The neutral Si self-interstitial (Si_i) in monoclinic Zn2Si3O8 (C2/m) (26-atom simulation cell, with respect to the elemental phases) was studied in optB88-vdW (remark: doubtful: it includes the strain energy of another functional's geometry), where its ΔE_f equals 3.53 eV.
rhombohedral GaPd2La (R-3m) was studied in PET-OMat-S (machine-learned potential), where its formation enthalpy equals -0.84 eV atom⁻¹.